Calculations on bis(tert-butylimido)bis(dimethylamido)molybdenum adsorbed on a full inhibitor layer of acetylacetone (enol) (bound by Hacac + NH2* → C5H7O2* + NH3; 3.4 per nm²) on a-Si3N4 with 4.3 NH2/nm² and 4.3 NH/nm² (1.16 nm² surface unit cell) with transition-state theory on optB88-vdW//r²SCAN+rVV10 (remark: not checked against measurements; crowded by its periodic images; one patch of a glass that a learned potential made; the slab has a lower form; with estimated vibrations) yield a Arrhenius activation energy of molecular desorption (250 °C) of 1.07 eV, a log10 of the rate constant of molecular desorption in s⁻¹ (150 °C) of 6.9, a log10 of the rate constant of molecular desorption in s⁻¹ (250 °C) of 9.4 and a log10 of the rate constant of molecular desorption in s⁻¹ (350 °C) of 11.0. With transition-state theory on optB88-vdW//r²SCAN+rVV10, we obtain for RuO4 adsorbed on a full inhibitor layer of methanesulfonic acid (bound by MeSO3H + OH* → CH3SO3* + H2O; 3.4 per nm²) on amorphous SiO2 film surface with an areal OH density of 4.1/nm² (1.45 nm² surface unit cell) (remark: not checked against measurements; one patch of a glass that a learned potential made; the slab has a lower form; with estimated vibrations) a Arrhenius activation energy of molecular desorption (250 °C) of 0.48 eV, a log10 of the rate constant of molecular desorption in s⁻¹ (150 °C) of 9.7, a log10 of the rate constant of molecular desorption in s⁻¹ (250 °C) of 10.8 and a log10 of the rate constant of molecular desorption in s⁻¹ (350 °C) of 11.5. With transition-state theory on rev-vdW-DF2//r²SCAN+rVV10, we obtain for HfCl4 adsorbed on a full inhibitor layer of benzotriazole (bound by benzotriazole → C6H5N3*; 2.0 per nm²) on clean (110) surface of tungsten (1.48 nm² surface unit cell) (remark: not checked against measurements; with estimated vibrations) a Arrhenius activation energy of molecular desorption (250 °C) of 1.10 eV, a log10 of the rate constant of molecular desorption in s⁻¹ (150 °C) of 5.2, a log10 of the rate constant of molecular desorption in s⁻¹ (250 °C) of 7.7 and a log10 of the rate constant of molecular desorption in s⁻¹ (350 °C) of 9.4. With transition-state theory on ωB97M-V//r²SCAN+rVV10, we obtain for MoO2Cl2 adsorbed on a full inhibitor layer of benzenethiol (bound by PhSH + OH* → C6H5S* + H2O; 2.7 per nm²), less one molecule per cell, on amorphous Al2O3 film surface with an areal OH density of 7.2/nm² (1.11 nm² surface unit cell) (remark: not checked against measurements; one patch of a glass that a learned potential made; the slab has a lower form; with estimated vibrations) a Arrhenius activation energy of molecular desorption (400 °C) of 1.12 eV, a log10 of the rate constant of molecular desorption in s⁻¹ (250 °C) of 6.5, a log10 of the rate constant of molecular desorption in s⁻¹ (400 °C) of 8.9 and a log10 of the rate constant of molecular desorption in s⁻¹ (550 °C) of 10.4. Calculations on TiCl4 adsorbed on clean TiN(100) surface (1.16 nm² surface unit cell) with transition-state theory on r²SCAN+rVV10 (remark: not checked against measurements) yield a Arrhenius activation energy of molecular desorption (250 °C) of 4.28 eV, a log10 of the prefactor of molecular desorption in s⁻¹ (250 °C) of 18.5, a log10 of the rate constant of molecular desorption in s⁻¹ (150 °C) of -32.5, a log10 of the rate constant of molecular desorption in s⁻¹ (250 °C) of -22.7, a log10 of the rate constant of molecular desorption in s⁻¹ (350 °C) of -16.1 and a log10 of the rate constant of molecular desorption in s⁻¹ (450 °C) of -11.4. Calculations on RuO4 adsorbed on a full inhibitor layer of acetic acid (bound by AcOH → C2H3O2* + ½ H2; 7.6 per nm²) on bare Ru(0001) (1.57 nm² cell) with transition-state theory on r²SCAN+rVV10 (remark: not checked against measurements; each molecule is taken to wait as the bound ion; the adsorbed precursor is ionized, so this holds only at about one per cell; with estimated vibrations) yield a Arrhenius activation energy of molecular desorption (250 °C) of 1.04 eV, a log10 of the prefactor of molecular desorption in s⁻¹ (250 °C) of 15.4, a log10 of the rate constant of molecular desorption in s⁻¹ (150 °C) of 3.0, a log10 of the rate constant of molecular desorption in s⁻¹ (250 °C) of 5.4 and a log10 of the rate constant of molecular desorption in s⁻¹ (350 °C) of 7.0. Calculations on HfCl4 adsorbed on a full inhibitor layer of butylphosphonic acid (bound by BuPO3H2 + OH* → PC4H10O3* + H2O; 4.5 per nm²) on hydroxylated m-ZrO2(-111) surface (4.5 bridging OH/nm²) (1.33 nm² surface unit cell) with transition-state theory on optB88-vdW//r²SCAN+rVV10 (remark: not checked against measurements; the reference layer relaxed to a lower form; with estimated vibrations) yield a Arrhenius activation energy of molecular desorption (250 °C) of 1.27 eV, a log10 of the rate constant of molecular desorption in s⁻¹ (150 °C) of 2.1, a log10 of the rate constant of molecular desorption in s⁻¹ (250 °C) of 5.0 and a log10 of the rate constant of molecular desorption in s⁻¹ (350 °C) of 7.0. With transition-state theory on r²SCAN+rVV10, we obtain for bis(cyclopentadienyl)dimethylhafnium adsorbed on a-WO3 surface (4.1 OH nm⁻²) representing the native oxide of tungsten (1.46 nm² surface unit cell) (remark: not checked against measurements; one patch of a glass that a learned potential made) a Arrhenius activation energy of molecular desorption (250 °C) of 0.83 eV, a log10 of the prefactor of molecular desorption in s⁻¹ (250 °C) of 17.8, a log10 of the rate constant of molecular desorption in s⁻¹ (150 °C) of 7.9, a log10 of the rate constant of molecular desorption in s⁻¹ (250 °C) of 9.8, a log10 of the rate constant of molecular desorption in s⁻¹ (350 °C) of 11.1 and a log10 of the rate constant of molecular desorption in s⁻¹ (450 °C) of 12.0. Calculations on butylphosphonic acid adsorbed on amorphous HfO2 film surface with an areal OH density of 6.7/nm² (1.19 nm² surface unit cell) with transition-state theory on rev-vdW-DF2//r²SCAN+rVV10 (remark: not checked against measurements; one patch of a glass that a learned potential made) yield a Arrhenius activation energy of molecular desorption (250 °C) of 1.91 eV, a log10 of the rate constant of molecular desorption in s⁻¹ (150 °C) of -1.9, a log10 of the rate constant of molecular desorption in s⁻¹ (250 °C) of 2.5, a log10 of the rate constant of molecular desorption in s⁻¹ (350 °C) of 5.4 and a log10 of the rate constant of molecular desorption in s⁻¹ (450 °C) of 7.5. Calculations on MoOF4 adsorbed on a full inhibitor layer of butanethiol (bound by BuSH → C4H9S* + ½ H2; 5.9 per nm²), less one molecule per cell, on bare Mo(110) (1.54 nm² cell) with transition-state theory on optB88-vdW//r²SCAN+rVV10 (remark: not checked against measurements; it binds more strongly between the inhibitors; the adsorbed precursor is ionized, so this holds only at about one per cell; with estimated vibrations) yield a Arrhenius activation energy of molecular desorption (400 °C) of 1.28 eV, a log10 of the rate constant of molecular desorption in s⁻¹ (250 °C) of 3.5, a log10 of the rate constant of molecular desorption in s⁻¹ (400 °C) of 6.3 and a log10 of the rate constant of molecular desorption in s⁻¹ (550 °C) of 8.0. Calculations on tetrakis(dimethylamido)hafnium adsorbed on a full inhibitor layer of ethanol (bound by EtOH + OH* → C2H5O* + H2O; 3.4 per nm²) on OH-terminated a-MoO3 (4.1 OH/nm²) as a model for molybdenum native oxide (1.46 nm² surface unit cell) with transition-state theory on r²SCAN+rVV10 (remark: not checked against measurements; one patch of a glass that a learned potential made; with estimated vibrations) yield a Arrhenius activation energy of molecular desorption (250 °C) of 1.75 eV, a log10 of the prefactor of molecular desorption in s⁻¹ (250 °C) of 20.4, a log10 of the rate constant of molecular desorption in s⁻¹ (150 °C) of -0.5, a log10 of the rate constant of molecular desorption in s⁻¹ (250 °C) of 3.6 and a log10 of the rate constant of molecular desorption in s⁻¹ (350 °C) of 6.3. With transition-state theory on ωB97M-V//r²SCAN+rVV10, we obtain for butanethiol adsorbed on Si0.5Ge0.5(100), with OH on each dimer's Si and H on its Ge, on alternate sides of the row (1.22 nm² surface unit cell) (remark: not checked against measurements; one random arrangement of the alloy) a Arrhenius activation energy of molecular desorption (250 °C) of 0.55 eV, a log10 of the rate constant of molecular desorption in s⁻¹ (150 °C) of 10.6, a log10 of the rate constant of molecular desorption in s⁻¹ (250 °C) of 11.9 and a log10 of the rate constant of molecular desorption in s⁻¹ (350 °C) of 12.8. With transition-state theory on rev-vdW-DF2//r²SCAN+rVV10, we obtain for RuO4 adsorbed on amorphous Si2N2O surface model with NH2, OH and NH groups at respective areal densities of 1.7, 3.4 and 3.4 nm⁻² (1.18 nm² surface unit cell) (remark: not checked against measurements; an electron probably moves on adsorption; one patch of a glass that a learned potential made; the slab has a lower form) a Arrhenius activation energy of molecular desorption (250 °C) of 0.30 eV, a log10 of the rate constant of molecular desorption in s⁻¹ (150 °C) of 11.6, a log10 of the rate constant of molecular desorption in s⁻¹ (250 °C) of 12.3, a log10 of the rate constant of molecular desorption in s⁻¹ (350 °C) of 12.8 and a log10 of the rate constant of molecular desorption in s⁻¹ (450 °C) of 13.1. Calculations on HfI4 adsorbed on a full inhibitor layer of ethanol (bound by EtOH → C2H5O* + ½ H2; 4.7 per nm²), less one molecule per cell, on clean (111) surface of copper (1.48 nm² surface unit cell) with transition-state theory on r²SCAN+rVV10 (remark: not checked against measurements; the inhibitors move aside, over an unknown barrier; with estimated vibrations) yield a Arrhenius activation energy of molecular desorption (250 °C) of 3.60 eV, a log10 of the prefactor of molecular desorption in s⁻¹ (250 °C) of 18.2, a log10 of the rate constant of molecular desorption in s⁻¹ (150 °C) of -24.7, a log10 of the rate constant of molecular desorption in s⁻¹ (250 °C) of -16.5 and a log10 of the rate constant of molecular desorption in s⁻¹ (350 °C) of -10.9. With transition-state theory on rev-vdW-DF2//r²SCAN+rVV10, we obtain for tetrakis(dimethylamido)hafnium adsorbed on a full inhibitor layer of aniline (bound by aniline → C6H6N* + H*; 4.5 per nm²), less one molecule per cell, on bare C54 TiSi2(001) surface (1.57 nm² surface unit cell) (remark: not checked against measurements; other bonds change too; the slab has a lower form; with estimated vibrations) a Arrhenius activation energy of molecular desorption (250 °C) of 0.68 eV, a log10 of the rate constant of molecular desorption in s⁻¹ (150 °C) of 11.0 and a log10 of the rate constant of molecular desorption in s⁻¹ (250 °C) of 12.6. With transition-state theory on optB88-vdW//r²SCAN+rVV10, we obtain for tetraisopropoxohafnium adsorbed on (0001) surface of wurtzite CoO bearing 5.7 bridging OH groups per square nanometre, representing cobalt native oxide (1.40 nm² surface unit cell) (remark: not checked against measurements; includes a rearrangement of the surface; this method nearly closes the oxide's gap) a Arrhenius activation energy of molecular desorption (250 °C) of 2.84 eV, a log10 of the rate constant of molecular desorption in s⁻¹ (150 °C) of -11.6, a log10 of the rate constant of molecular desorption in s⁻¹ (250 °C) of -5.1, a log10 of the rate constant of molecular desorption in s⁻¹ (350 °C) of -0.7 and a log10 of the rate constant of molecular desorption in s⁻¹ (450 °C) of 2.4.